an N vacancy near the interface of Si3N4 on the polar faces of Al0.25Ga0.75N, 5.8 Å into the Al0.25Ga0.75N from interface 2, the N face, (000-1), of Al0.25Ga0.75N against Si3N4, at a site bonded to 2 Al + 2 Ga | HISS (remark: one site in one model; the same calculation in HSE06 missed its lab check) | thermodynamic charge transition level ε(+3/+2) referenced to the Al0.25Ga0.75N valence band maximum 1.28 eV | thermodynamic charge transition level ε(+2/+1) referenced to the Al0.25Ga0.75N valence band maximum 1.36 eV | thermodynamic charge transition level ε(+1/0) referenced to the Al0.25Ga0.75N valence band maximum 4.22 eV
nitrogen vacancy (V_N) in the vicinity of the Al2O3/Al0.25Ga0.75N(0001) interface, 4.0 Å into Al0.25Ga0.75N from interface 1, Ga face (0001) of Al0.25Ga0.75N against Al2O3, site bonded to 2 Al + 2 Ga | r²SCAN (remark: one site in one model; the same calculation in HSE06 missed its lab check) | thermodynamic charge transition level ε(+3/+1) referenced to the Al0.25Ga0.75N valence band maximum 0.04 eV | thermodynamic charge transition level ε(+1/0) referenced to the Al0.25Ga0.75N valence band maximum 2.65 eV
missing nitrogen atom near the interface of Al0.25Ga0.75N coherently grown on GaN(0001), 6.1-Å depth in Al0.25Ga0.75N relative to interface 1, where Al0.25Ga0.75N meets the (0001) Ga-face of GaN, 1 bonds to Al and 3 to Ga | HSE06 (remark: one site in one model; this method missed its lab check) | thermodynamic charge transition level ε(+1/0) referenced to the Al0.25Ga0.75N valence band maximum 3.31 eV | Ec − E(+1/0), Al0.25Ga0.75N 0.41 eV
near-interface Ga dangling bond with three N back-bonds at SiO2 on both polar faces of Al0.25Ga0.75N, depth 0.5 Å in Al0.25Ga0.75N from interface 1 between metal-polar (0001) Al0.25Ga0.75N and SiO2 | r²SCAN (remark: one site in one model; the same calculation in HSE06 failed its lab check on Si and SiC) | thermodynamic charge transition level ε(+1/0) referenced to the Al0.25Ga0.75N valence band maximum 2.45 eV